First-principles data

HSE06 gives beta-NaFeO2-type magnesium silicon nitride a calculated widest DOS gap near the Fermi level EF of 5.554 eV and a calculated energy separation between the highest filled and lowest empty states of 5.554 eV. In the lab, MgSiN2 (Pna21) shows a band gap of 5.6 eV (X-ray emission and absorption).
r2SCAN+rVV10 gives monoclinic Cu₃Ga₈Ge₄ (C2) a mean atomic volume of 16.7 Å3/atom.
r2SCAN+SOC gives Nb(Ta)⁰ (site 2 of 3) in orthorhombic Mo₆NbTa₅ (Immm) (24-atom cell, chemical potentials of the pure elements) (remark: doubtful: it includes the strain energy of another functional's geometry) an energy of formation of 0.13 eV.
r2SCAN+D3(BJ) gives the (001) surface of CaGa2Sn (Pnma) (11.3 Å film) an E_surf of 0.70 J/m2.
PBEsol predicts that V(Ni)⁰ in hexagonal GeNi₂Sr (P6₃/mmc) (32-atom cell, chemical potentials of the pure elements) has an energy of formation of 0.65 eV.
r²SCAN predicts that the (010) surface plane of orthorhombic barium magnesium fluoride (Cmc2₁) (t_film = 7.3 Å) has an ionization potential of 8.74 eV.
r²SCAN gives trigonal HfS₂Se₂Ta (P3m1) a DOS within ~0.4 eV of EF of 0.336 states/eV per atom.
PBEsol+DMFT gives CoCrAs2 (Pmn21) a calculated bandgap energy of 0.00 eV.